Calculated properties

[harmonic transition-state theory on optB88-vdW//rev-vdW-DF2] reaction MoH2Cp2* → MoH2(cyclo[CCHCHCHCH])(Cp)* + H* on Si-terminated tetragonal MoSi2(112) precovered with 19.4 Mo per nm², surface cell area 1.65 nm² (remark: the same calculation in rev-vdW-DF2 missed its lab check on clean surfaces' barriers; an adsorbate's ring lies on the surface, and has nearly left its metal; an adsorbed state may be short-lived; may be too fast, as any rise to the separated fragments isn't counted): log10 of the rate constant of the forward reaction in s⁻¹ at 200 °C = 8.3, log10 of the rate constant of the forward reaction in s⁻¹ at 300 °C = 9.0, log10 of the rate constant of the forward reaction in s⁻¹ at 400 °C = 9.6
[CCSD(T)//ωB97X-D3(BJ)] the gas-phase ion-pair formation e⁻ + GaF3(NCMe) → GaF2(NCMe)⁺ + F⁻ + e⁻, NCMe: acetonitrile (remark: not checked against measurements): thermochemical threshold at 0 K = 9.14 eV